Computed values

[rev-vdW-DF2//r2SCAN+rVV10] amorphous Si3N4, surface groups: 4.3 NH2/nm² + 4.3 NH/nm², reaction N-H* + HfCp(NMe2)3 → N-Hf(C5H5)(NMe2)2* + HNMe2 (HfCp(NMe2)3 = (cyclopentadienyl)tris(dimethylamido)hafnium) at a full inhibitor layer of CF3COOH (bound by CF3COOH + NH2* → C2O2F3* + NH3; 3.4 per nm²), 1.16 nm² cell (remark: not checked against measurements; from a constrained structure, not a true saddle; its edge-sharing tetrahedra may be unusually reactive; one patch of a glass that a learned potential made; the slab has a lower form): TS energy relative to separated reactants = 2.20 eV, ETS − EIS, with the adsorbed state as initial state (IS) = 2.78 eV, ΔETS, inhibited minus uninhibited surface, each at its best site = 2.50 eV
[r2SCAN on r2SCAN+rVV10 geometries] non-crystalline SiOₓ of composition x = 1.5 (Si44O66 cell), reaction Si-Si + H2O → Si-OH + H-Si of one molecule with one Si-Si bond, mean over 2 typical bonds (remark: barely checked against measurements; the glass is a bond-switching model; probably about 0.2 eV too low, to judge by coupled cluster on molecules; many such bonds gave no path): TS energy (relative to the isolated molecule and bare glass) = 2.10 eV, ΔE‡ relative to the molecule's lowest minimum beside the bond = 2.45 eV
[r2SCAN+rVV10] amorphous SiO2 with 4.1 OH per nm², reaction O-[C3H9Si]* + HfI4 → O-HfI3* + [C3H9Si]I at a full inhibitor layer of (dimethylamino)trimethylsilane (bound by SiMe3(NMe2) + H* → SiC3H9* + C2H7N; 2.8 per nm²), 1.45 nm² cell (remark: not checked against measurements; one patch of a glass that a learned potential made; the slab has a lower form): TS energy relative to separated reactants = 1.61 eV, ETS − EIS, with the adsorbed state as initial state (IS) = 2.04 eV, reaction energy to the adsorbed products, relative to the separated reactants = -0.12 eV, ΔEr for non-interacting reactants going to non-interacting products = -0.41 eV
[r2SCAN+rVV10] amorphous HfO2 with 6.7 OH per nm², reaction O-H* + Hf(OtBu)4 → O-Hf(OtBu)3* + tBuOH (Hf(OtBu)4 = tetrakis(tert-butoxo)hafnium) at a full inhibitor layer of aniline (bound by aniline + OH* → C6H6N* + H2O; 4.2 per nm²), 1.19 nm² cell (remark: not checked against measurements; a surface atom is drawn up, over an unknown barrier; an unconfirmed saddle; one patch of a glass that a learned potential made): TS energy relative to separated reactants = 1.40 eV, ΔETS, inhibited minus uninhibited surface, each at its best site = 3.47 eV
[r2SCAN+rVV10] amorphous Al2O3 with 7.2 OH per nm², reaction O-H* + MoO2Br2 → O-MoO2Br* + HBr at a full inhibitor layer of acetic acid (bound by AcOH + OH* → C2H3O2* + H2O; 5.4 per nm²), 1.11 nm² cell (remark: not checked against measurements; one patch of a glass that a learned potential made; the reference layer relaxed to a lower form; the slab has a lower form): TS energy relative to separated reactants = 0.83 eV, ETS − EIS, with the adsorbed state as initial state (IS) = 1.77 eV, ΔETS, inhibited minus uninhibited surface, each at its best site = 1.86 eV, ΔEr for non-interacting reactants going to non-interacting products = 0.98 eV
[optB88-vdW//r2SCAN+rVV10] clean molybdenum (110) surface, reaction Mo(cht)(CO)3 → Mo(cht)(CO)2* + CO* (Mo(cht)(CO)3 = tricarbonyl(cycloheptatriene)molybdenum) at a full inhibitor layer of pyridine (bound by pyridine → C5H4N* + ½ H2; 4.6 per nm²), less one molecule per cell,, 1.54 nm² cell (remark: not checked against measurements; from a constrained structure, not a true saddle; the inhibitors move aside, over an unknown barrier; the top may be a constrained point on the way into the layer): TS energy relative to separated reactants = 0.75 eV, ΔETS, inhibited minus uninhibited surface, each at its best site = 5.39 eV
[r2SCAN on r2SCAN+rVV10 geometries] amorphous SiOCN with 11% H (modelled as Si40O40N18C10H14), reaction Si-O + NH3 → Si-NH2 + H-O of one molecule with one Si-O bond, mean over 3 typical bonds (remark: barely checked against measurements; the glass is a bond-switching model; probably about 0.2 eV too low, to judge by coupled cluster on molecules; at some sites the attacked bond doesn't fully break; at some sites the search may have missed a lower form): TS energy (relative to the isolated molecule and bare glass) = 2.43 eV, ΔE‡ relative to the molecule's lowest minimum beside the bond = 2.77 eV
[rev-vdW-DF2//r2SCAN+rVV10] clean ruthenium (0001) surface, reaction TaCl5 → TaCl4* + Cl* at a full inhibitor layer of aniline (bound by aniline → C6H6N* + ½ H2; 1.9 per nm²), 1.57 nm² cell (remark: not checked against measurements; a higher saddle may lie on the way; the inhibitors move aside, over an unknown barrier): TS energy relative to separated reactants = -2.08 eV, ETS − EIS, with the adsorbed state as initial state (IS) = 0.13 eV, ΔETS, inhibited minus uninhibited surface, each at its best site = 1.27 eV
[rev-vdW-DF2//r2SCAN+rVV10] clean tungsten (110) surface, reaction HfI4 → HfI3* + I* at a full inhibitor layer of acetic acid (bound by AcOH → C2H3O2* + ½ H2; 7.4 per nm²), 1.48 nm² cell (remark: not checked against measurements; from a constrained structure, not a true saddle): TS energy relative to separated reactants = 3.90 eV, ETS − EIS, with the adsorbed state as initial state (IS) = 4.34 eV, ΔETS, inhibited minus uninhibited surface, each at its best site = 8.60 eV
[optB88-vdW//r2SCAN+rVV10] OH-terminated amorphous Ta2O5 (4.7 OH nm⁻²), reaction O-H* + MoO2Cl2 → O-MoO2Cl* + HCl at a full inhibitor layer of (dimethylamino)trimethylsilane (bound by SiMe3(NMe2) + H* → SiC3H9* + C2H7N; 3.9 per nm²), 1.27 nm² cell (remark: not checked against measurements; from a constrained structure, not a true saddle; one patch of a glass that a learned potential made; the constraint may raise the top; the slab has a lower form; the true top may be higher): TS energy relative to separated reactants = 2.17 eV, ETS − EIS, with the adsorbed state as initial state (IS) = 2.70 eV, ΔETS, inhibited minus uninhibited surface, each at its best site = 3.43 eV
[r2SCAN+rVV10] bare TiN(100), reaction RuO4 → RuO3* + O* at a full inhibitor layer of trimethoxy(propyl)silane (bound by Si(nPr)(OMe)3 → SiC5H13O2* + CH3O*; 1.7 per nm²), less one molecule per cell,, 1.78 nm² cell (remark: not checked against measurements; from a constrained structure, not a true saddle; its electronic state is in doubt): TS energy relative to separated reactants = -8.58 eV, ΔETS, inhibited minus uninhibited surface, each at its best site = -1.60 eV
[rev-vdW-DF2//r2SCAN+rVV10] bare Cu(111), reaction [C5H4N]* + HfCl4 → Cl* + [C5H4N]HfCl3* at a full inhibitor layer of pyridine (bound by pyridine → C5H4N* + ½ H2; 4.7 per nm²), less one molecule per cell,, 1.48 nm² cell (remark: not checked against measurements; from a constrained structure, not a true saddle): TS energy relative to separated reactants = 0.83 eV, ETS − EIS, with the adsorbed state as initial state (IS) = 1.43 eV